r2SCAN run on NbN (#225), in uniaxial strain normal to (111), lateral lattice held (remark: in r2SCAN the structure is unstable, or nearly so, even before it's strained) finished: d(Nb–N) of the most stretched bond at tensile strain ε = 51% = 2.634 Å, d(Nb–N) of the most stretched bond at tensile strain ε = 54% = 2.662 Å, d(Nb–N) of the most stretched bond at tensile strain ε = 57% = 2.691 Å, d(Nb–N) of the most stretched bond at tensile strain ε = 60% = 2.719 Å